Calculated properties

reaction Rh(cod)Cp(g) + 23/2 O3(g) → Rh(s) + 13 CO2(g) + 17/2 H2O(g), cod: 1,5-cyclooctadiene / ωB97M(2) with measured sublimation enthalpies (remark: the same calculation in ωB97M-V missed its lab check) / reaction enthalpy at 298 K -96.15 eV
reaction Ni(iPr-amd)2(g) + 2 SiH2I2(g) → NiSi2(s) + 2 CH3CH(CH3)NCHCH3(g) + 2 C2H2(g) + 2 HCN(g) + 3 H2(g) + 4 HI(g), iPr-amd: N,N'-diisopropylacetamidinate / ωB97M(2) with measured sublimation enthalpies and rev-vdW-DF2's formation energy of the solid (remark: the same calculation in ωB97M-V missed its lab check) / reaction enthalpy at 298 K 9.41 eV
reaction 2 MoO2F2(g) + 3/2 CH3CH2I(g) → Mo(s) + MoOF4(g) + 3 CO(g) + 3 H2(g) + 3/2 HI(g) / ωB97M-V with measured sublimation enthalpies (remark: this method missed its lab check) / reaction enthalpy at 298 K 2.90 eV
reaction Pt(CH3)2(CO)2(g) + HCOOH(g) → Pt(s) + CO2(g) + 2 CO(g) + 2 CH4(g) / CCSD(T) with measured sublimation enthalpies / reaction enthalpy at 298 K -1.57 eV
reaction Ru(chd)(CO)3(g) + 1/2 O2(g) → Ru(s) + C6H6(g) + 3 CO(g) + H2O(g), chd: 1,3-cyclohexadiene / ωB97M(2) with measured sublimation enthalpies (remark: the same calculation in ωB97M-V missed its lab check) / reaction enthalpy at 298 K -0.45 eV
reaction 1/3 [CuI]3(g) + BH3(g) → Cu(s) + BH2I(g) + 1/2 H2(g) / CCSD(T) with measured sublimation enthalpies / reaction enthalpy at 298 K -0.16 eV
the reaction 5 Ti(N(CH3)2)4(g) + 3 SiH3CH3(g) → Ti5Si3(s) + 20 CH3NCH2(g) + 13 H2(g) + 3 CH4(g) / ωB97M(2) with measured sublimation enthalpies and rev-vdW-DF2's formation energy of the solid (remark: the same calculation in ωB97M-V missed its lab check) / reaction enthalpy at 298 K 21.57 eV
WF6(gas) + 2 NH3(gas) → W(solid) + N2(gas) + 6 HF(gas) / ωB97M-V with measured sublimation enthalpies (remark: this method missed its lab check) / reaction enthalpy at 298 K 2.96 eV
the reaction MoO2Cl2(g) + 10 SiH2Cl2(g) → MoSi2(s) + 5 SiHCl3(g) + SiCl2(g) + 2 SiO(g) + 5 H2(g) + 5 HCl(g) / CCSD(T) with measured sublimation enthalpies and rev-vdW-DF2's formation energy of the solid / reaction enthalpy at 298 K 3.56 eV
reaction Ir(CH2CHCH2)(CO)3(g) + 1/2 O3(g) → Ir(s) + CH2CCH2(g) + 3 CO(g) + 1/2 O2(g) + 1/2 H2O(g) / ωB97M-V with measured sublimation enthalpies (remark: this method missed its lab check) / reaction enthalpy at 298 K 0.08 eV
the reaction Cu(hfac)(vtms)(g) + [Al(N(CH3)2)3]2(g) → CuAl(s) + Al(N(CH3)2)2(hfac)(g) + vtms(g) + 2 HN(CH3)2(g) + 2 CH3NCH2(g), hfac: hexafluoroacetylacetonate, vtms: vinyltrimethylsilane, SiC5H12 / ωB97M(2) with measured sublimation enthalpies and rev-vdW-DF2's formation energy of the solid (remark: the same calculation in ωB97M-V missed its lab check) / reaction enthalpy at 298 K 3.55 eV
the reaction Co(CH2CHCH2)(CO)3(g) + 3 H2O2(g) → Co(s) + 3 CO2(g) + 3 CO(g) + 11/2 H2(g) / ωB97M-V with measured sublimation enthalpies (remark: this method missed its lab check) / reaction enthalpy at 298 K -8.36 eV
reaction Ni(dmap)2(g) + 3 Al(CH3)3(g) → NiAl(s) + 2 Al(dmap)(CH3)2(g) + 5 CH3(g), dmap: 1-dimethylamino-2-propoxide / CCSD(T) with measured sublimation enthalpies and rev-vdW-DF2's formation energy of the solid / reaction enthalpy at 298 K 3.33 eV
reaction Ni(tmeda)Cl2(g) + 2 Zn(C2H5)2(g) → Ni(s) + 2 Zn(C2H5)Cl(g) + 3/2 C2H4(g) + 1/2 C2H6(g) + 2 C2H2(g) + 2 HCN(g) + 11/2 H2(g), tmeda: tetramethylethylenediamine / CCSD(T) with measured sublimation enthalpies / reaction enthalpy at 298 K 7.95 eV
the reaction CoCp2(g) + 2 SiH4(g) → CoSi2(s) + 2 CpH(g) + 3 H2(g) / ωB97M(2) with measured sublimation enthalpies and rev-vdW-DF2's formation energy of the solid (remark: the same calculation in ωB97M-V missed its lab check) / reaction enthalpy at 298 K -0.82 eV
the reaction Sc(N(CH3)2)3(g) + 3/2 [AlCl3]2(g) + 3 H2(g) → Al3Sc(s) + 3 HCN(g) + 3 CH4(g) + 9 HCl(g) / CCSD(T) with measured sublimation enthalpies and rev-vdW-DF2's formation energy of the solid / reaction enthalpy at 298 K 12.93 eV
reaction ScCp3(g) + SiH3CH3(g) → ScSi(s) + 43/14 CpH(g) + 9/14 CH4(g) / ωB97M-V with measured sublimation enthalpies and rev-vdW-DF2's formation energy of the solid (remark: this method missed its lab check) / reaction enthalpy at 298 K 1.66 eV
deposition of one formula unit of solid WSi2 from one WCl5(g) and 9/2 SiH2Cl2(g), releasing 5/2 SiCl2(g) and 9 HCl(g) / CCSD(T) with measured sublimation enthalpies and rev-vdW-DF2's formation energy of the solid / reaction enthalpy at 298 K 5.35 eV